* interstitial oxygen near the interface between amorphous HfO₂ and the underlying amorphous InGaZn₄O₇, 4.3 Å from interface 1 in a-HfO₂, coordinated by 2 Hf and 1 O in the +2 charge state and by 3 Hf in the -2 charge state: TASK (remark: one site in one model; the glass itself may hold the carrier; not converged with the cell's size; the same calculation in HSE06 missed its lab check) transition level above valence band of amorphous InGaZn4O7 (+1/0) 0.36 eV